{"compound": "LaBiO2I2", "system": "As_Bi in a sheet, 1 in 4", "method": "TPSS", "remark": "doubtful", "electron affinity [eV]": 4.17}
{"compound": "Ga6Se5S", "system": "freestanding sheet", "method": "PBE+D3(BJ)", "remark": "doubtful", "electron affinity [eV]": 3.79}
{"compound": "MgCdTe2 (110)", "space_group": "I-42d, No. 122", "system": "6.9 Å film", "method": "optB88-vdW", "electron affinity [eV]": 3.48}
{"compound": "B2CSe", "space_group": "R3m, No. 160", "system": "freestanding sheet, 4 layers", "method": "LDA", "electron affinity [eV]": 4.02}
{"compound": "t-BaSnF4", "system": "freestanding sheet, 1 layer", "method": "PBE+D3", "electron affinity [eV]": 1.27}
{"compound": "HgZnSeTe (11-20)", "space_group": "R3m, No. 160", "system": "4.3 Å film", "method": "PBE+D3", "electron affinity [eV]": 3.75}
{"compound": "HfZrO4 (010)", "space_group": "Pmmn, No. 59", "system": "5.4 Å film", "method": "PBE", "electron affinity [eV]": 2.13}
{"compound": "skippenite (Bi2Se2Te)", "space_group": "R-3m, No. 166", "system": "freestanding sheet, 1 layer", "method": "LDA", "electron affinity [eV]": 4.99}
{"compound": "InGaAlAs3 (11-20)", "space_group": "P3m1, No. 156", "system": "8.2 Å film", "method": "r2SCAN", "electron affinity [eV]": 3.90}
{"compound": "ZrSnS4", "system": "freestanding sheet", "method": "PBEsol", "electron affinity [eV]": 6.29}
{"compound": "ZnO (10-10)", "system": "8.5 Å film", "method": "PBE+D3", "electron affinity [eV]": 4.79, "experimental value": "electron affinity 4.6 eV (single crystal, (10-10) face, sputtered and annealed, extrapolated to time zero after annealing, ARUPS)"}
{"compound": "WSeTe", "space_group": "P6_3mc, No. 186", "system": "freestanding sheet, 1 layer", "method": "PBE+rVV10L", "remark": "doubtful", "electron affinity [eV]": 3.88}
{"compound": "Bi2O2Se (100)", "space_group": "I4/mmm, No. 139", "system": "7.7 Å film", "method": "PBEsol", "electron affinity [eV]": 3.50}
{"compound": "cubic Ag2O", "space_group": "Pn-3m", "system": "(111) surface, 10.9 Å film", "method": "HSEsol", "electron affinity [eV]": 4.33}
{"compound": "SnSb2Te4", "space_group": "R-3m, No. 166", "system": "freestanding sheet, 1 layer", "method": "HSEsol", "electron affinity [eV]": 4.34}
{"compound": "InGaPAs", "space_group": "Cm", "system": "(010) surface, 6.2 Å film", "method": "PW91", "electron affinity [eV]": 4.51}